First-principles data

gas-phase dissociative electron attachment e⁻ + SbCl2(OEt) → SbCl(OEt) + Cl⁻ | ωB97M-V//ωB97X-D3(BJ) (remark: not checked against measurements) | thermodynamic threshold energy at 0 K -0.04 eV
gas-phase dissociative ionization e⁻ + SiMe(OH)3 → Si(OH)3 + CH3⁺ + 2 e⁻ | CCSD(T)//ωB97X-D3(BJ) (remark: not checked against measurements) | thermodynamic threshold energy at 0 K 13.96 eV
gas-phase DEA reaction CHF2OCH3 + e⁻ → CHF2OCH2⁻ + H, parent molecule: difluoromethyl methyl ether | PBE0-D3(BJ)//ωB97X-D3(BJ) (remark: not checked against measurements) | thermodynamic threshold energy at 0 K 3.47 eV
gas-phase dissociative electron attachment e⁻ + PH2(NHtBu) → PH(NHtBu) + H⁻ | CCSD(T)//ωB97X-D3(BJ) (remark: not checked against measurements) | thermodynamic threshold energy at 0 K 2.46 eV
the gas-phase dissociative electron attachment e⁻ + AlMe2(NEtMe) → AlMe(NEtMe) + CH3⁻ | B2GP-PLYP-D3(BJ)//ωB97X-D3(BJ) (remark: not checked against measurements) | thermodynamic threshold energy at 0 K 3.54 eV
gas-phase dissociative electron attachment e⁻ + GaMe2(CH2tBu) → GaMe(CH2tBu)⁻ + CH3 | B2GP-PLYP-D3(BJ)//ωB97X-D3(BJ) (remark: not checked against measurements) | thermodynamic threshold energy at 0 K 2.12 eV
the gas-phase ion-pair formation e⁻ + AlCl(AsH3) → AlCl⁻ + AsH3⁺ + e⁻ | B2GP-PLYP-D3(BJ)//ωB97X-D3(BJ) (remark: not checked against measurements) | thermodynamic threshold energy at 0 K 9.67 eV
gas-phase ion-pair formation e⁻ + LaCl3(SMe2) → LaCl3⁻ + Me2S⁺ + e⁻ | ωB97M-V//ωB97X-D3(BJ) (remark: not checked against measurements) | thermodynamic threshold energy at 0 K 8.28 eV
gas-phase dissociative ionization e⁻ + InH2(SMe) → InH(SMe) + H⁺ + 2 e⁻ | PBE0-D3(BJ)//ωB97X-D3(BJ) (remark: not checked against measurements) | thermodynamic threshold energy at 0 K 16.48 eV
polar dissociation of an isolated Zr(SiH3)Cl3 molecule by electron impact to isomerized Zr(SiH3)Cl2⁺ and Cl⁻ | r2SCAN-D4//ωB97X-D3(BJ) (remark: not checked against measurements) | thermodynamic threshold energy at 0 K 8.63 eV
the gas-phase dissociative ionization e⁻ + SiCl3(dmae) → SiCl3⁺ + dmae + 2 e⁻, dmae: 2-dimethylaminoethoxo | PBE0-D3(BJ)//ωB97X-D3(BJ) (remark: not checked against measurements) | thermodynamic threshold energy at 0 K 12.65 eV
gas-phase reaction e + ScH2 → ScH + H⁺ + 2e | B2GP-PLYP-D3(BJ)//ωB97X-D3(BJ) (remark: not checked against measurements; a ground state's spin is unsure) | thermodynamic threshold energy at 0 K 16.30 eV
gas-phase dissociative ionization e⁻ + MoCp(CO)2(NO) → Mo(CO)2(NO)⁺ + Cp + 2 e⁻ | PBE0-D3(BJ)//ωB97X-D3(BJ) (remark: not checked against measurements) | thermodynamic threshold energy at 0 K 11.73 eV
the gas-phase ion-pair formation e⁻ + Co(O)H → CoO⁺ + H⁻ + e⁻ | PBE0-D3(BJ)//ωB97X-D3(BJ) (remark: not checked against measurements) | thermodynamic threshold energy at 0 K 10.47 eV
the gas-phase dissociative electron attachment e⁻ + MoF4Cl → MoF4⁻ + Cl | r2SCAN-D4//ωB97X-D3(BJ) (remark: not checked against measurements) | thermodynamic threshold energy at 0 K 0.78 eV
reaction Al(NCO)2(g) + e⁻ → Al(NCO)(g) + NCO⁺(g) + 2e⁻ | r2SCAN-D4//ωB97X-D3(BJ) (remark: not checked against measurements) | thermodynamic threshold energy at 0 K 15.19 eV